formula, space group, method, density of states N(E) averaged over approximately E_F ± 0.4 eV [states/eV per atom]
Y5FeTe4, No. 87, HSE06, 0.468